Computed values

r²SCAN gives a (100)-oriented surface of ordered In0.2Al0.8N (I-4) (slab thickness = 7.1 Å) an ionization potential of 5.9 eV.
HSE gives a neutral Zr interstitial in ZrTaV2Ge2 (P4mm) (24-atom cell) a density of states within about 0.4 eV of the Fermi level of 0.398 states/eV per atom.
PBEsol+D3 predicts that a (100)-oriented surface of GaBiO4 (Cmmm) (slab thickness = 9.9 Å) (remark: doubtful: it includes the strain energy of another functional's geometry) has a surface energy of 1.6 J/m2.
GGA-PBEsol predicts that VTc (Pm-3m) has a formation energy of -0.4 eV/atom.
r²SCAN+SOC predicts that Au substituting for Pd in Sc3Pd2Al3Si (P31m) (1 in 12) has a density of states within about 0.4 eV of the Fermi level of 0.453 states/eV per atom.
HSE12 gives the neutral V_Mg defect (15-fold site) in CaMg6Cu6 (P6/mmm) (supercell of 39 atoms) a density of states within about 0.4 eV of the Fermi level of 0.346 states/eV per atom.
GGA-PBEsol gives the Se_Ag defect in stannite-type Ag2ZnSnS4 (sublattice concentration 1/10) a substitution energy of 1.9 eV.
r²SCAN+rVV10 gives the neutral V_Mn defect in Na3Mn2SbO6 (C2/m) (48 atoms per supercell, pure elements as reference) a formation energy of 2.5 eV.